Computed values

r2SCAN meta-GGA gives LaNi2B2C (I4/mmm) (on the lattice of UNi2B2C) a near-Fermi-level density of states (DOS, window half-width ≈ 0.4 eV) of 0.389 states/eV per atom.
LAK gives Bi2In6PSb3 (Cm) a near-Fermi-level density of states (DOS, window half-width ≈ 0.4 eV) of 0.063 states/eV per atom.
HSE06 hybrid DFT gives C7Ge8Si (P3m1) a near-Fermi-level density of states (DOS, window half-width ≈ 0.4 eV) of 0.162 states/eV per atom.
r2SCAN meta-GGA predicts that TaHf7N4 (P3m1) (+1.6% biaxial strain in the (0001) plane) has a near-Fermi-level density of states (DOS, window half-width ≈ 0.4 eV) of 0.516 states/eV per atom, an elastic strain energy of 9.935 meV atom⁻¹ and a mean in-plane normal stress in the tension-positive convention of 6.466 GPa.
rMS-RPBEl predicts that Pd5Ni4 (Immm) (no spin) has a near-Fermi-level density of states (DOS, window half-width ≈ 0.4 eV) of 1.947 states/eV per atom.
r2SCAN meta-GGA gives Fe2Ir3 (C2/m) (magnetic ordering: UUD) a near-Fermi-level density of states (DOS, window half-width ≈ 0.4 eV) of 0.900 states/eV per atom, a spin polarisation in the vicinity of the Fermi level of -8.28 % and a maximum site-projected spin moment of 3.119 Bohr magnetons.
DFT (PBEsol) predicts that Al2Cu3Zn (Imma) (ε_biax = -1.2% in the (001) plane) has a near-Fermi-level density of states (DOS, window half-width ≈ 0.4 eV) of 0.192 states/eV per atom, an elastic strain energy of 3.342 meV atom⁻¹ and a mean in-plane normal stress in the tension-positive convention of -3.331 GPa.
DFT-LDA predicts that CuFeGa2Ir2Ti2 (P-4m2) (P-4m2 configuration, 100% heteroatomic pairs) has a near-Fermi-level density of states (DOS, window half-width ≈ 0.4 eV) of 0.583 states/eV per atom.
r2SCAN meta-GGA predicts that C7HfNb3Ta3 (R3m) has a near-Fermi-level density of states (DOS, window half-width ≈ 0.4 eV) of 0.299 states/eV per atom.
TM gives Co2NiGa (P4/mmm) (spins up-up-down-down) a near-Fermi-level density of states (DOS, window half-width ≈ 0.4 eV) of 1.081 states/eV per atom, a maximum site-projected spin moment of 1.434 Bohr magnetons and a ΔE with respect to the parallel-spin start of 58.68 meV per Co atom.
revTPSS predicts that Ga3Al3N4P2 (P3m1) (-4.5% uniaxial strain along [11-20]) has a near-Fermi-level density of states (DOS, window half-width ≈ 0.4 eV) of 0.096 states/eV per atom.
r2SCAN meta-GGA predicts that V2CrMo3Mn6 (I4mm) (at 4.5 GPa) has a near-Fermi-level density of states (DOS, window half-width ≈ 0.4 eV) of 0.965 states/eV per atom.
DFT (PBEsol) gives Al7Mo6 (R-3m) a near-Fermi-level density of states (DOS, window half-width ≈ 0.4 eV) of 0.565 states/eV per atom, a G_VRH of 103.3 GPa, a Young's modulus (Voigt–Reuss–Hill average) of 260.4 GPa, a C11 of 332.0 GPa, a C12 of 101.8 GPa and a C13 of 96.30 GPa.
rMS-RPBEl predicts that CuFe2Ru9 (P4/mmm) has a near-Fermi-level density of states (DOS, window half-width ≈ 0.4 eV) of 1.105 states/eV per atom, a spin polarisation in the vicinity of the Fermi level of -0.08 % and a maximum site-projected spin moment of 2.240 Bohr magnetons.
DFT (PBEsol) predicts that AgIn5 (I4/mcm) (pressurized to 2 GPa) has a near-Fermi-level density of states (DOS, window half-width ≈ 0.4 eV) of 0.357 states/eV per atom.
r²SCAN-L predicts that CuO3V (Im-3) has a near-Fermi-level density of states (DOS, window half-width ≈ 0.4 eV) of 0.550 states/eV per atom.
DFT (PBEsol) gives As3Ga5In3N5 (Pmm2) a near-Fermi-level density of states (DOS, window half-width ≈ 0.4 eV) of 0.129 states/eV per atom.
rev-vdW-DF2 predicts that Ba6HgIn3Zn2 (Immm) (shear strain of +4.5% between the [010] and [100] directions) has a near-Fermi-level density of states (DOS, window half-width ≈ 0.4 eV) of 0.761 states/eV per atom.
r²SCAN+SOC predicts that HfNbPt2S8 (C2/m) has a near-Fermi-level density of states (DOS, window half-width ≈ 0.4 eV) of 0.232 states/eV per atom.
DFT (PBEsol) predicts that Br2Cl2CrRb2 (I4/mmm) (ferromagnetically ordered) has a near-Fermi-level density of states (DOS, window half-width ≈ 0.4 eV) of 0.148 states/eV per atom, a spin polarisation in the vicinity of the Fermi level of 100 % and a maximum site-projected spin moment of 3.634 Bohr magnetons.
DFT (PBEsol) gives CoSe8Ti4 (C2/m) a near-Fermi-level density of states (DOS, window half-width ≈ 0.4 eV) of 0.523 states/eV per atom, a spin polarisation in the vicinity of the Fermi level of -6.05 % and a maximum site-projected spin moment of 0.795 Bohr magnetons.
r²SCAN+rVV10 gives B5Ga3N6Sb2 (Pm) (lattice fixed to that of Al3B5N6Sb2) (remark: doubtful: a control may not isolate what it is meant to, or may not be quite as described) a near-Fermi-level density of states (DOS, window half-width ≈ 0.4 eV) of 0.112 states/eV per atom.
HSE06 hybrid DFT gives Co4GeNi4Si3 (Pm) (lattice fixed to that of Pt4Co4Si3Ge) a near-Fermi-level density of states (DOS, window half-width ≈ 0.4 eV) of 0.306 states/eV per atom, a spin polarisation in the vicinity of the Fermi level of -6.46 % and a maximum site-projected spin moment of 1.861 Bohr magnetons.
DFT (PBEsol) gives Co3PdTe8 (C2/m) (-1.6% strain applied along the [010] axis) a near-Fermi-level density of states (DOS, window half-width ≈ 0.4 eV) of 0.515 states/eV per atom, an elastic strain energy of 1.071 meV atom⁻¹ and a uniaxial stress σ (positive in tension) of -1.136 GPa.
AM05 predicts that CoCuSe4Sn (Imma) (ε_biax = +2% in the (001) plane) has a near-Fermi-level density of states (DOS, window half-width ≈ 0.4 eV) of 0.427 states/eV per atom.
DFT (PBEsol) predicts that B7N5P2 (R3m) (ε_biax = -1.5% in the (11-20) plane) has a near-Fermi-level density of states (DOS, window half-width ≈ 0.4 eV) of 0.070 states/eV per atom, an elastic strain energy of 8.175 meV atom⁻¹ and a mean in-plane normal stress in the tension-positive convention of -11.76 GPa.
DFT (PBEsol) gives WV3O8 (Cmmm) (+1% biaxial strain in the (001) plane) a near-Fermi-level density of states (DOS, window half-width ≈ 0.4 eV) of 0.503 states/eV per atom, a spin polarisation in the vicinity of the Fermi level of 49.29 %, a maximum site-projected spin moment of 1.339 Bohr magnetons, an elastic strain energy of 2.419 meV atom⁻¹ and a mean in-plane normal stress in the tension-positive convention of 4.141 GPa.
DFT-LDA gives AsSbSc2 (R-3m) a near-Fermi-level density of states (DOS, window half-width ≈ 0.4 eV) of 0.221 states/eV per atom.
DFT (PBEsol) gives HgSb4Sn2Zn (Aem2) a near-Fermi-level density of states (DOS, window half-width ≈ 0.4 eV) of 0.149 states/eV per atom and a relative energy vs. I-4 ordering of 14.51 meV atom⁻¹.
DFT (PBEsol) predicts that O4SrTi2 (Cmcm) has a near-Fermi-level density of states (DOS, window half-width ≈ 0.4 eV) of 0.429 states/eV per atom.
r2SCAN meta-GGA predicts that Ta3Co7RuAl (P3m1) has a near-Fermi-level density of states (DOS, window half-width ≈ 0.4 eV) of 1.063 states/eV per atom, a spin polarisation in the vicinity of the Fermi level of -22.72 % and a maximum site-projected spin moment of 1.738 Bohr magnetons.
BLYP gives BFe3 (I-42m) a near-Fermi-level density of states (DOS, window half-width ≈ 0.4 eV) of 0.919 states/eV per atom, a spin polarisation in the vicinity of the Fermi level of -0.37 % and a maximum site-projected spin moment of 1.824 Bohr magnetons.